Computed values

NbBe2B2 [I4/mmm, tetragonal] by DFT (r2SCAN) → formation energy -0.46 eV/atom
La2MgO4 [I4/mmm, tetragonal] by DFT (r2SCAN) → magnetic moment 0.00 μB/atom
PbHg2F6 [Immm, orthorhombic] by hybrid DFT (HSE06) → calculated band gap 3.35 eV
Ruddlesden-Popper SrGd2Al2O7 by DFT-LDA → depth of absorption at 30.4 nm by TDDFT 14.8 nm, depth of absorption at 58.4 nm by TDDFT 8.6 nm, reflectance at 30.4 nm by TDDFT 2.3 %, reflectance at 58.4 nm by TDDFT 6.9 %
Cs2NaAuO2 [Ibam, orthorhombic] by DFT (r2SCAN) → magnetic moment 0.00 μB/atom
Sr2BiTaO6 [P2_1/c, monoclinic] by DFT (r2SCAN) → electronic permittivity by r2SCAN 5.00
Pd2BiSb [P-6m2, hexagonal] by DFT (PBEsol) → logarithmic mean energy of the phonons that couple 8.2 meV, London penetration depth without defects 35 nm, coherence length without defects 1199 nm, product of λ and the phonons' mean square energy 56 meV²
Lu2IrPd [Fm-3m, cubic] by DFT (r2SCAN) → resistivity at 300 K of a square wire 8 nm wide in r2SCAN 13.6 μΩ cm
V2O5 [P21/m], temperature: 300 by Boltzmann equation in r2SCAN+rVV10 → mean lattice thermal conductivity at 300 K by the Boltzmann equation in r2SCAN 3.16 W/(m K) [experiment: V2O5 (Pmmn): thermal conductivity 4.4 W/(m K) (298 K)]
NaPt2H6 [P4/mmm, tetragonal] by isotropic Eliashberg theory in r2SCAN → superconducting temperature by isotropic Eliashberg theory 0.2 K
cubic Laves phase CaAl2 by r2SCAN with the coupling to phonons → Sommerfeld coefficient γ in r2SCAN 3.85 mJ/(mol K²)
LiSrP [P6_3/mmc, hexagonal] by hybrid DFT (HSE06) → calculated band gap 2.06 eV
Hf4Ti2C [P-3m1, trigonal] by DFT (r2SCAN) → magnetic moment 0.00 μB/atom
scandium(III) selenide [Fddd, orthorhombic] by DFT (r2SCAN) → formation energy -1.97 eV/atom
YCu3Ga2 [Cmmm, orthorhombic] by DFT (r2SCAN) → density 7.50 g/cm³, energy above competing phases -8 meV/atom, cohesive energy 4.00 eV/atom, states at Fermi level 0.34 per eV per atom
Tl2CaO2 [R-3m, rhombohedral] by a calculation of effective masses (r2SCAN on HSE06's structure, without spin-orbit coupling) → hole mass in the lightest direction 0.71 mₑ, hole mass in the heaviest direction 1.13 mₑ, holes' distance to the next band at their edge 1.01 eV, electrons' least distance to the next band, among the states near their edge 0.33 eV, holes' least distance to the next band, among the states near their edge 0.57 eV, mean mass of the heavier carrier in r2SCAN 0.94 mₑ